Fe1 Si2, (110)-oriented slab, ca. 8 Å thick, outermost iron exchanged for chromium by PBEsol (remark: doubtful) → work function Φ 4.19 eV
rhombohedral C1 In1 Zr6 (R-3, No. 148), (11-20) surface, slab thickness = 12.8 Å by MGGAC → work function Φ 3.57 eV
orthorhombic Ba1 Pd1 Sr2 (Cmcm, No. 63), (001) surface, slab thickness = 20.7 Å by HSE12s → work function Φ 2.45 eV
Ba4Zn2In (R-3m), (0001) surface, 9.3 Å film by PBEsol → work function Φ 2.26 eV
Ta4NiP (P4/mcc), (101) surface, 3.8 Å film by HSE06 → work function Φ 4.02 eV
orthorhombic Ni3 V1 (Pmmn, No. 59), (100) surface, slab thickness = 4.0 Å by LDA → work function Φ 5.15 eV
orthorhombic Au1 Ca1 In1 (Pnma, No. 62), (100) surface, slab thickness = 14.6 Å by v2-sregTM → work function Φ 2.90 eV
rhombohedral Ir3 Sc4 (R-3m, No. 166), (0001) surface, slab thickness = 21.9 Å by HSE12s → work function Φ 2.90 eV
trigonal La2 Pd6 Zn1 (P-3m1, No. 164), (0001) surface, slab thickness = 11.7 Å by rev-vdW-DF2 → work function Φ 4.74 eV
Mn2IrSi (F-43m), (110) surface, 6.1 Å film by PBEsol (remark: doubtful) → work function Φ 4.74 eV
rhombohedral Cu1 Ni2 Sn4 (R-3m, No. 166), (10-11) surface, slab thickness = 10.7 Å by LDA → work function Φ 4.56 eV
tetragonal As2 Sb1 Sn4 (I-42m, No. 121), (101) surface, slab thickness = 15.7 Å by r2SCAN-L → work function Φ 4.27 eV
rhombohedral In4 Rh3 (R-3m, No. 166), (0001) surface, slab thickness = 14.5 Å by r²SCAN (remark: doubtful) → work function Φ 4.36 eV
TaMoS3Te (P2/m), sheet, 1 layer by HSE06 (remark: doubtful) → work function Φ 5.07 eV
rhombohedral Ag2 Pt3 (R-3m, No. 166), (0001) surface, slab thickness = 11.7 Å by TM → work function Φ 5.83 eV
orthorhombic Pt1 Y3 (Pnma, No. 62), (001) surface, slab thickness = 9.7 Å by r²SCAN → work function Φ 3.38 eV
CsCl-type CaHg (Pm-3m, No. 221), (110) surface, slab thickness = 7.9 Å by PBEsol → work function Φ 3.21 eV
Nb2NiAl3 (P63/mmc), (10-10) surface, 4.4 Å film by HSE06 → work function Φ 4.14 eV
tetragonal Al5 La1 Y4 (P4/mmm, No. 123), (101) surface, slab thickness = 10.6 Å by rev-vdW-DF2 → work function Φ 3.56 eV
Ir2 Ni1, (001)-oriented slab, roughly 12 Å in thickness, a {110} face of the cubic parent, outermost iridium substituted with palladium by PBEsol → work function Φ 4.34 eV
CsCl-type LuCd, (110) surface, slab thickness = 7.7 Å by rev-vdW-DF2 → work function Φ 3.92 eV
tetragonal Sb1 Sc2 (P4/nmm, No. 129), (101) surface, slab thickness = 7.3 Å by r2SCAN+SOC → work function Φ 2.48 eV
orthorhombic Cu2 Ge3 Sr3 (Cmcm, No. 63), (010) surface, slab thickness = 11.4 Å by HSE12s → work function Φ 3.12 eV
tetragonal ordered Hf0.5Zr0.5TaSi (I4mm, No. 107), (100) surface, slab thickness = 3.8 Å by r2SCAN+SOC → work function Φ 3.92 eV
orthorhombic Co4 Ni3 (Immm, No. 71), (110) surface, slab thickness = 4.0 Å by PBEsol+SOC → work function Φ 5.14 eV
tetragonal Au1 La1 N1 (P4/nmm, No. 129), (100) surface, slab thickness = 7.3 Å by HSE06 → work function Φ 2.92 eV
tetragonal Rh1 Ti3 Zn2 (P4mm, No. 99), (110) surface, slab thickness = 6.6 Å by HSE06 → work function Φ 4.66 eV
trigonal Ag1 Co3 Cu2 (P3m1, No. 156), (11-20) surface, slab thickness = 7.7 Å by optB88-vdW (remark: doubtful: the cells may differ in a second way, such as a distortion that only some of them made, so their differences needn't come from the stated change) → work function Φ 4.14 eV
tetragonal Au5 Sc1 Y4 (P4/mmm, No. 123), (110) surface, slab thickness = 9.9 Å by r²SCAN → work function Φ 3.41 eV
tetragonal Cu1 Sc1 Zr4 (P4/mmm, No. 123), (110) surface, slab thickness = 4.5 Å by PBEsol → work function Φ 3.83 eV
orthorhombic Mg1 Rh2 Si1 (Cmcm, No. 63), (001) surface, slab thickness = 7.0 Å by HISS → work function Φ 3.77 eV
orthorhombic Ag2 F5 H2 (Immm, No. 71), (010) surface, slab thickness = 9.6 Å by optPBE-vdW → work function Φ 7.29 eV